First-principles data

SnTiZr2N4Cl4 (space group Fmm2), free-standing 2D crystal, 2 ML by r2SCAN+D3(BJ) → electron affinity (EA) 5.08 eV